{"compound": "NbPt2Si3", "space_group": "Pmc21, No. 26", "system": "tantalum dopant on a niobium site, 1 in 4", "method": "SevenNet-l3i5 (machine-learned potential)", "ΔE_sub [eV]": 0.19}
{"compound": "GeSi5C5Sn", "space_group": "P3m1, No. 156", "system": "gallium dopant on a silicon site (site 1 of 5), 1 in 20", "method": "PBE", "ΔE_sub [eV]": 0.49}
{"compound": "BiSbSeTe2", "space_group": "R3m, No. 160", "system": "sulfur dopant on a selenium site, 1 in 7", "method": "PBE+D3", "ΔE_sub [eV]": -0.01}
{"compound": "InB2PAs2", "space_group": "P3m1, No. 156", "system": "silicon dopant on a boron site (next to 4 As), 1 in 8", "method": "PBEsol", "ΔE_sub [eV]": 0.50}
{"compound": "GaAl3O6", "space_group": "R3", "system": "Hg substituting for Ga, 1 in 4", "method": "PBE", "ΔE_sub [eV]": 6.52}
{"compound": "InGaAl2N4", "space_group": "P-42m", "system": "Zn substituting for Ga, 1 in 4", "method": "r2SCAN", "ΔE_sub [eV]": 2.46}
{"compound": "Zn7S4Se2Te", "space_group": "R3m, No. 160", "system": "bismuth dopant on a zinc site (site 5 of 7), 1 in 21", "method": "r2SCAN", "ΔE_sub [eV]": 3.18}
{"compound": "HfSnSe4", "space_group": "P-3m1, No. 164", "system": "chlorine dopant on a selenium site (next to 3 Hf), 1 in 16", "method": "PBE+D3(BJ)", "ΔE_sub [eV]": -0.55}
{"compound": "NbW2MoSe8", "space_group": "P-6m2, No. 187", "system": "bromine dopant on a selenium site (site 3 of 4), 1 in 24", "method": "PBE+D3(BJ)", "ΔE_sub [eV]": 0.86}
{"compound": "W2MoS4Se2", "system": "phosphorus dopant on a selenium site (next to 2 Mo and 1 W) in a sheet, 1 in 6", "method": "LDA", "remark": "doubtful: it includes the strain energy of another functional's geometry", "ΔE_sub [eV]": 1.57}
{"compound": "BiVS4", "space_group": "P-6m2, No. 187", "system": "lead dopant on a bismuth site, 1 in 4", "method": "PET-OMat-S (machine-learned potential)", "remark": "doubtful: it includes the strain energy of another functional's geometry", "ΔE_sub [eV]": 0.57}
{"compound": "TiNbC", "space_group": "P3m1", "system": "Ta substituting for Nb, 1 in 9", "method": "MACE-MPA-0 (machine-learned potential)", "ΔE_sub [eV]": -0.11}